HfO2 on (001)-oriented Si, Si atom (bonded to 3 Si at 2.35 to 2.43 Å and 1 Hf at 3.15 Å; 0.0 Å from the defect's centre; 0.3 Å into the Si from the interface) at a Si dangling bond (backed by three Si) (charge -1; 0.3 Å into the Si from the interface) in a stack | HSE06 ΔSCF (remark: atoms' shifts narrowly missed their lab check; one small model of the interface; the frozen core made Si's shifts 12% too large in test molecules) | core-level Si 2p binding-energy shift (relative to the same atom without the defect) -1.14 eV
corundum (aluminium oxide), N(O)–Cu(i) pair, charge +2, spin 1, about C1 symmetry, nucleus: Al with 5 O at 1.83 to 1.99 Å and 1 N at 2.03 Å, 3.65 Å from the atom with the most spin | r²SCAN on HSE06 geometries | quadrupole coupling eQVzz/h of ²⁷Al -3.85 MHz | net spin on the atom (in its Voronoi cell) 0.011 electrons